{"compound": "tetragonal CaCoO", "space_group": "P4₂/mmc", "method": "r2SCAN", "magnetic moment [μB per atom]": 0.33}
{"compound": "Mo4S2SeTe5", "space_group": "P3m1", "system": "neutral Mo vacancy (site 3 of 4), 36-atom cell, from the pure elements", "method": "rev-vdW-DF2", "formation energy [eV]": 3.71}